aqueous [Al(C$_3$H$_2$O$_4$)(H$_2$O)$_4$]⁺ ion, octahedral, singlet, ligand bound by 2 carboxyl O; ligand, in any protonation state: malonate / ωB97M-V/SMD//B3LYP-D4 with no outer waters / HOMO energy: -10.139 eV / LUMO energy (may be a diffuse state): 0.393 eV / continuum solvation energy: -521.3 kJ/mol / dipole moment (about the center of mass): 23.25 D
gas-phase dissociative electron attachment e⁻ + Si(vinyl)Cl → SiCl + C2H3⁻ / B2GP-PLYP-D3(BJ)//ωB97X-D3(BJ) (remark: not checked against measurements) / thermochemical threshold energy at 0 K: 2.99 eV
Mo(NH$_3$)F$_2$ adsorbed on the Mo/N-terminated (001) surface of β-Mo$_2$N / rev-vdW-DF2 / net Bader charge on the adsorbate: -0.46 e / work function change on adsorption (one adsorbate per 1.08 nm²): -1.06 eV / highest harmonic wavenumber of the adsorbate: 3451 cm-1
MoFCl + O channel of gas-phase MoOFCl dissociation / CCSD(T)//ωB97X-D3(BJ) (remark: not checked against measurements; some of this molecule's thresholds have a large triples correction) / bond dissociation energy at 0 K: 6.85 eV
one Au atom on free-standing pristine monolayer InSe / RPBE on r2SCAN+rVV10 geometries (remark: the same calculation in r2SCAN+rVV10 missed its lab check) / binding energy (at its deepest site, against the free atom, positive if bound): 1.29 eV
dipolar dissociation (DD) channel e⁻ + ZnClBr → Cl⁻ + [ZnBr]⁺ + e⁻ (gas phase) / r2SCAN-D4//ωB97X-D3(BJ) (remark: not checked against measurements) / thermochemical threshold energy at 0 K: 9.64 eV
α-cristobalite SiO2(101) with 4.9 single silanols per nm², Zr atom (in C11H24N3Zr; bonded to 3 N and 5 C, and to O of the surface) of reacted ZrCp(NMe2)3 (turned into C11H24N3Zr (with H from the slab, on O)), coverage 0.61 per nm² / PBEsol ΔSCF on r2SCAN+rVV10 geometries (remark: not checked against measurements; other products may be lower; less sure for a transition metal in a compound) / core-level Zr 3d5/2 binding-energy shift (relative to Zr bonded to 3 N and 5 C in gaseous ZrCp(NMe2)3): 0.95 eV
cubic CoSi$_2$ (Fm-3m), suspended (111)-oriented film, 3.07 nm in thickness,, atomic layers: 30, termination: Si on Co (both surfaces), as-cut outer layer spacing: 0.77 Å, adsorbate: N (ordered, top surface), coverage: 8.2 atoms/nm², temperature: 300 K, current direction: [10-1] / r²SCAN (remark: not checked against measurements; the adsorbed layer is unstable against desorbing as molecules) / ballistic conductance per width (Fermi level shifted by -0.2 eV): 30.5 G₀/nm / ballistic conductance per width (Fermi level shifted by -0.1 eV): 29.0 G₀/nm / ballistic conductance per width (Fermi level shifted by +0.1 eV): 26.3 G₀/nm / ballistic conductance per width (Fermi level shifted by +0.2 eV): 24.5 G₀/nm